First-principles data

## Hf2Pt2ZnHg (P-1)
TM results
remark: doubtful: the cell and its end members may not have kept one structure
energy of mixing from HfPtZn and HfPtHg in the Cmcm structure: -6.102 meV/atom

## Hf4Pt4Zn3Hg (P-1)
PBEsol results
remark: doubtful: the cell and its end members may not have kept one structure
energy of mixing from HfPtZn and HfPtHg in the Cmcm structure: 0.673 meV/atom